Simulation summary

When Hf3SSe5 (Cm) is calculated with r²SCAN+D3(BJ), the lattice constant a is 13.93 Å, the lattice constant b is 3.733 Å, the lattice constant c is 8.933 Å, the density is 7.161 g/cm³, the mean distance to the nearest neighbour is 2.620 Å and the β of the conventional cell is 106.1 °.